Simulation summary

According to r²SCAN, La₂Ti₂O₃Se₂ in I4/mmm has a volumetric mass density of 6.06 g/cm3, a cohesive energy of 6.18 eV/atom and a density of states at the Fermi level of 0.202 per eV per atom.

According to r²SCAN+U, Mn4O7 in P-1 has a lowest energy among non-FM spin configurations, referenced to FM of 12 meV per magnetic atom.